Simulation summary

At the r2SCAN+rVV10 level, Re/Ni(100) (single adatom) (remark: this method missed its lab check on barriers; the adatom is metastable, as it's lower once it enters or rearranges the surface) shows a hopping diffusion barrier E_hop along the lowest-barrier direction of 0.995 eV and an activation energy for adatom exchange with a surface atom of 1.001 eV.
According to HSE06 on r2SCAN geometries, a Ga atom (bonded to 4 O; 3.28 Å from the defect) at interstitial H (charge -1; as H on metal; nearest metals Ga at 1.5 Å, Zn at 2.0 Å, Ga at 3.0 Å, Ga at 3.3 Å and Ga at 3.3 Å) in Ga-Zn-O in the amorphous phase (Ga:Zn at. ratio 5:1) (remark: such values missed their lab check; a learned potential made the glass; usually not the lowest form at this charge; includes a lasting rearrangement of the glass) has a ⁷¹Ga quadrupole coupling constant (C_Q) of 12.1 MHz.
According to TASK, a near-interface O vacancy at SiO2 on fully relaxed Si0.5Ge0.5(001) (distance to interface 1 = 0.0 Å, in a-SiO2, Si coordination number 2) (remark: one site in one model; one charge is only metastable; the same calculation in HSE06 missed its lab check) has a 0/-1 CTL relative to the Si0.5Ge0.5 VBM of 3.55 eV, a 0/-2 CTL relative to the Si0.5Ge0.5 VBM of 2.40 eV and a -1/-2 CTL relative to the Si0.5Ge0.5 VBM of 1.25 eV.
At the r2SCAN level, a substrate-free layer, 0.47 nm thick, parallel to the (110) plane of HfSi2 (space group No. 63) (8-layer slab, Si-terminated on both sides, outermost Si–Si interlayer spacing 0.38 Å before relaxation) shows a relaxed interlayer distance between layers 1 and 2 from the top of 0.375 Å, a relaxed interlayer distance between layers 2 and 3 from the top of 0.913 Å and a relaxed interlayer distance between layers 3 and 4 from the top of 0.205 Å.
At the HSE06 level, the Si–Ti complex (Si_C–Ti_Si) in 4H-SiC (4H polytype, charge +3, spin 1/2, on the quasi-cubic site of C and the quasi-cubic site of Si, about Cs symmetry, nucleus: Si with 4 C at 1.88 to 1.91 Å, 5.08 Å from the atom with the most spin, mean of 2 alike) (remark: the ground state is unsure; the isotropic part lacks core polarization) shows a ²⁹Si a_iso of -13.0 MHz and an axial spin-dipolar term b of the ²⁹Si A-tensor (A∥ = a_iso + 2b) of -2.37 MHz.
According to r2SCAN, Ta diffusion via vacancies in Ru2Al3 (space group No. 139) (occupying the Al lattice site, associated with a missing Al atom) (remark: this method missed its lab check; a lower, disordered structure isn't counted) has a diffusion activation energy at constant vacancy concentration of 1.46 eV.
According to HSE06, Ga-site Mo (Mo_Ga) in beta-Ga2O3 (charge +2, spin 1/2, on the Ga site with 6 O at a mean 2.00 Å, about Cs symmetry, nucleus: Ga with 4 O at 1.81 to 1.89 Å, 3.37 Å from the atom with the most spin, mean of 2 alike) (remark: the isotropic part lacks core polarization) has a ⁶⁹Ga principal hyperfine coupling constant (smallest in magnitude) of 63.3 MHz, a ⁶⁹Ga principal hyperfine coupling constant (second largest in magnitude) of 63.7 MHz and a gallium-69 hyperfine parameter along the principal axis of strongest coupling of 74.8 MHz.
At the RPBE on rescaled r2SCAN geometries level, a substrate-free layer, 1.12 nm thick, parallel to the (110) plane of W (space group No. 229) (thickness: 5 atomic layers, top-side adsorbate: ordered F at 7 atoms/nm², temperature: 300 K, transport direction: [001]) (remark: not checked against measurements) shows a Sharvin conductance per unit width with E_F shifted by -0.2 eV of 13.4 G₀/nm, a Sharvin conductance per unit width with E_F shifted by -0.1 eV of 13.4 G₀/nm, a Sharvin conductance per unit width with E_F shifted by +0.1 eV of 14.8 G₀/nm and a Sharvin conductance per unit width with E_F shifted by +0.2 eV of 15.9 G₀/nm.
At the detailed balance with unit sticking on r2SCAN+rVV10//rev-vdW-DF2 level, adsorbed Al(CH3CH(CH2)CH3)F2 on the Al-terminated (100) facet of NiAl (remark: the same calculation in rev-vdW-DF2 missed its lab check on binding energies) shows a base-10 logarithm of the desorption rate constant in s⁻¹ at 200 °C of -13.2, a base-10 logarithm of the desorption rate constant in s⁻¹ at 300 °C of -7.8 and a base-10 logarithm of the desorption rate constant in s⁻¹ at 400 °C of -4.0.
According to rev-vdW-DF2, an ordered monolayer of the phosphonic acid C6H7O3P (R-PO(OH)2 → RPO3H* + H*, R = phenyl, H* on a surface anion) on clean GaN(10-10) (remark: this kind of calculation missed its lab check; at one density or more, protons moved, so the layer isn't quite the equation's product) has a grafting density giving the lowest per-molecule energy (of 2.43, 3.04 and 4.06) of 3.04 molecules/nm².
At the r2SCAN+rVV10 level, a short-circuited Cr(001)/PbZr0.5Ti0.5O3(001)/Cr(001) capacitor with a tetragonal P4mm film (17 cation planes thick, ending in PbO, ordered alloy, bcc Cr strained to fit the film, abrupt single-domain model, at the interface that the polarization points away from) (remark: not checked against measurements) shows an areal number density of film O to electrode Cr contacts of 6.3 per nm², a minimum O(film)–Cr(electrode) interatomic distance d_min of 1.69 Å, a mean contact distance between the film's oxygen and the electrode's chromium atoms of 1.71 Å, an areal number density of film Pb to electrode Cr contacts of 6.3 per nm², a minimum Pb(film)–Cr(electrode) interatomic distance d_min of 2.67 Å and a mean contact distance between the film's lead and the electrode's chromium atoms of 2.67 Å.
At the rev-vdW-DF2 level, CoCl_ad on the CoAl(110) facet terminated by both Al and Co and already bearing CH3CH(CH2)CH3 at a surface density of 3.3 nm⁻² (simulation cell of 0.91 nm² in the surface plane) (remark: this method missed its lab check on clean surfaces) shows an energy of formation from Co(s), HCl(g) and H2(g) of -0.89 eV.
According to LDA, polar orthorhombic (Pca21) ZrO2 with Al on 3.12% of the cation sites and H on 1.56% of the anion sites (stress-free, one quasi-random Zr31AlO63H cell, uniform polarization reversal with oxygen crossing the cation planes, through Pbcm) (remark: the same calculation in r2SCAN+rVV10 missed its lab check; real films switch at far lower fields) has an intrinsic coercive field from the maximum slope of the switching path, forward of 14.1 MV/cm and an intrinsic switching field from the maximum slope of the energy path, backward of 11.9 MV/cm.
At the binary-encounter-Bethe (BEB) theory on G0W0 levels//ωB97X-D3(BJ) level, gaseous SF5Br (name: bromopentafluorosulfur) (remark: not checked against measurements) shows a 100 eV total electron ionisation (EI) cross-section of 11.8 Å², a 200 eV total electron ionisation (EI) cross-section of 10.4 Å², a 500 eV total electron ionisation (EI) cross-section of 6.73 Å² and a 1000 eV total electron ionisation (EI) cross-section of 4.24 Å².
According to r2SCAN on r2SCAN+rVV10 geometries, reacted HF (split into F (on Hf) and H (on Cl)) on chlorinated monoclinic HfO2(-111), with 2.3 terminal Cl and 6.9 bridging Cl per nm² (surface coverage 0.76 nm⁻²) (remark: other products may be lower) has an E_vac(with adsorbate) − E_vac(without adsorbate) of -0.04 eV.
According to r2SCAN, the 14 non-hydroxyl O atoms (those within 4 Å of the defect) at an O vacancy holding two H (charge +2; as one H on metal and a hydroxyl; the missing O was bonded to 2 In and 1 Zn; nearest metals Zn at 1.9 Å, In at 2.0 Å, In at 2.0 Å, In at 3.2 Å and Zn at 3.9 Å) in In-Zn-O in the amorphous phase (In:Zn at. ratio 1:2) (remark: not checked against measurements; a learned potential made the glass; without the cell's charged background, about 0.2 eV higher per unit of positive charge) has an initial-state ⟨E_B(defect) − E_B(no defect)⟩ for the O 1s level of the same atoms of 0.12 eV.
At the ωB97X-V level, the prereaction complex for gas-phase formation of RuO(OOH)F3 and HF from RuOF4 and H2O2 by protonolysis (in the singlet electronic state) shows a Ru-F internuclear distance for the bond broken in going from reactants to products of 1.87 Å, a Mayer bond index of the Ru-F bond that the reaction cleaves of 0.74, a H-O internuclear distance for the bond broken in going from reactants to products of 0.98 Å, a Mayer bond index of the H-O bond that the reaction cleaves of 0.95, a separation of the ruthenium and oxygen atoms between which the reaction forms a bond of 2.39 Å and a Mayer bond index of the Ru-O bond that the reaction creates of 0.36.
At the r2SCAN level, polar Pca2₁ ZrO2 with cation-site Sc and anion-site H fractions of 6.25% and 3.12% respectively (cell and ions relaxed to zero stress, single Zr30Sc2O62H2 SQS cell, single-domain state, 1 along the long axis, 3 along P measured from the fluorite phase) (remark: not checked against measurements) shows an elastic stiffness C44 of 82 GPa, an elastic stiffness C55 of 81 GPa and an elastic stiffness C66 of 115 GPa.
According to rev-vdW-DF2, the NH2 adsorbate on Rh(211) precovered with ethylcyclopentadienyl at an areal density of 1.7 nm⁻² (simulation cell of 1.78 nm² in the surface plane) (remark: this method missed its lab check on clean surfaces) has an E_f (vs. NH3(g), H2(g)) of -0.90 eV.
At the optB88-vdW//rev-vdW-DF2 level, SiI3OC(CH3)(CHC(CH3)(O)) adsorbed on Ni/Si-terminated NiSi(010) (axes b < a < c) (remark: the same calculation in rev-vdW-DF2 missed its lab check; a lower, chelated state may have been missed) shows an E_ad (negative = bound) of -2.86 eV and a ΔE_f (references: CH4(g), H2O(g), SiH4(g), HI(g), H2(g)) of -0.17 eV.
According to r2SCAN+rVV10 on rev-vdW-DF2 geometries, an ordered monolayer of the carboxylic acid C7HF5O2 (R-COOH → RCOO* + H*, R = pentafluorophenyl, H* on a surface anion) on clean alpha-Al2O3 (0001) (3.41 molecules/nm², 2 per cell) (remark: not checked against measurements) has a ΔE_rxn per molecule (vs uncoated surface + gas, negative if favourable) of -2.93 eV.
According to PBEsol ΔSCF on r2SCAN+rVV10 geometries, an O atom (in C10H24N3O3W; bonded to 2 O) of the adsorbed product of the step O-W(NtBu)2(NMe2)* + O3 → O-W(NtBu)2(NMeCH2-OOOH)* (earlier: W(NtBu)2(NMe2)2 binds at O-H and loses NMe2 as HNMe2) on α-cristobalite SiO2(101) with 4.9 single silanols per nm² (coverage 0.61 per nm²) (remark: not checked against measurements; the product may have lower forms; less sure, as electrons probably drifted into a level that the hole pulls down) has an O 1s core-level shift relative to O bonded to 2 O in gas-phase O3 of -6.39 eV.
At the ωB97X-D3(BJ) level, an intermediate in the gas-phase ligand-exchange reaction In(CH3)Cl2 + Al(CH3)3 → In(CH3)2Cl + Al(CH3)2Cl (singlet state, old and new bonds both present) shows a ΔS(298 K, 1 bar) relative to separated reactants of -183.0 J/(mol K) and a q_Hirshfeld (first reactant fragment) of 0.00 e.
According to r2SCAN, an O atom (bonded to 2 In and 2 Zn; 2.89 Å from the defect) at an O vacancy holding two H (charge +2; as one H on metal and a hydroxyl; the missing O was bonded to 2 In and 2 Zn; nearest metals Zn at 1.8 Å, In at 2.4 Å, In at 2.4 Å, Zn at 2.8 Å and Zn at 3.6 Å) in In-Zn-O in the amorphous phase (In:Zn at. ratio 1:5) (remark: such values missed their lab check; a learned potential made the glass) has a ¹⁷O C_Q of 2.34 MHz and an electric-field-gradient (EFG) asymmetry η of 0.40.
At the PBEsol level, antipolar orthorhombic (Pbca) ZrO2 with Ti on 12.5% of the cation sites (clamped to the polar phase's (001) plane at 0% biaxial strain, in its own lowest orientation, one quasi-random Zr28Ti4O64 cell) (remark: not checked against measurements) shows a relative energy (polar Pca2_1 film = 0) of -3.6 meV per formula unit.
At the ωB97M-V/SMD//B3LYP-D4 level, the wet-etch step in which aqueous F⁻ breaks the Ge-O bond of the GeO cluster model Ge(OH)-OGeOH (3 additional explicit water molecules, 1 M etchant, associative mechanism) (remark: this method missed its lab check) shows an electronic energy of the fourth transition state relative to the separated reactants (Ge-F forms and Ge-O breaks) of -32.7 kJ/mol and a ΔE_el(separated reactants → product complex) of -90.9 kJ mol⁻¹.
At the harmonic transition-state theory on RPBE//rev-vdW-DF2 level, the reaction Hf(CH3)2(NH3)Cp2* → Hf(CH3)2Cp2* + NH3* on Hf/N-terminated HfN(100) (remark: an adsorbed state has a lower form, perhaps behind a barrier; no saddle was found on the path) shows a log10(k_rev/s⁻¹) at 300 °C, per site at unit coverages of 5.7.
According to HSE06, Zr-site Y (Y_Zr) in zircon (ZrSiO4) (N↑ − N↓ equivalent to 1 μB at q = 0 and 0 μB at q = -1) (remark: depends on the cell's size; such energies were too low in their lab check) has a vertical emission energy for radiative capture of an electron by the defect in charge state 0 of 4.51 eV and an optical ionization energy (vertical) for hole detrapping from charge 0 of 1.95 eV.
At the r2SCAN level, a Zn atom (bonded to 4 O; 3.76 Å from the defect) at an O vacancy holding one H (charge +1; as H on metal; the missing O was bonded to 4 In; nearest metals In at 2.0 Å, In at 2.0 Å, In at 2.3 Å, In at 3.6 Å and In at 3.6 Å) in amorphous In-Ga-Zn-O (In:Ga:Zn = 5:1:3) (remark: such values missed their lab check; a learned potential made the glass; the sign means little, as η is near 1) shows a ⁶⁷Zn quadrupole coupling C_Q (eQV_zz/h) of 19.1 MHz and an electric-field-gradient (EFG) asymmetry η of 0.96.
According to r2SCAN, an O atom (bonded to 4 In; 2.98 Å from the defect) at an O vacancy (charge +2; the missing O was bonded to 1 In and 2 Ga; nearest metals Ga at 2.0 Å, In at 2.0 Å, Ga at 3.0 Å, Ga at 3.1 Å and Ga at 3.5 Å) in amorphous In-Ga-Zn oxide (In:Ga:Zn = 2:3:1) (remark: not checked against measurements; a learned potential made the glass; without the cell's charged background, about 0.2 eV higher per unit of positive charge; with the core hole its sign may differ) has a ΔE_B(O 1s, initial state) with respect to the pristine-film O average of 0.32 eV and an initial-state ΔBE(O 1s) vs. the same atom without the defect of 0.26 eV.
According to HSE06, Ga on Si's site near the interface of Si3N4 on the polar faces of GaN (5.0 Å into the amorphous Si3N4 from interface 2, the N face, (000-1), of GaN against Si3N4, at a site bonded to 4 N, Fermi level at the VBM of GaN, against α-Ga and Si) (remark: one site in one model; a hybrid's energy for a metal is a doubtful reference; not checked against measurements) has a formation energy (q = +1) of 0.10 eV, a formation energy (q = 0) of 2.08 eV and a formation energy (q = -1) of 4.23 eV.
According to LDA + Landauer transport, the bcc-Mo Σ5 (001) twist grain boundary containing Mn (substituted for Mo, areal solute concentration 2.01 atoms/nm²) (remark: the same calculation in r2SCAN missed its lab check on pure metals' clean boundaries; what a magnetic solute adds depends strongly on the functional; the functionals differ on the solute's moment; may not be converged; its magnetic state is unsure) has a segregation-induced change in GB specific resistance of 0.010 fΩ m², an areal resistance of 1.06 fΩ m², a R̄ of 57.7 % and a Landauer–Büttiker conductance per unit area of 0.5444 ×10¹⁵ S/m².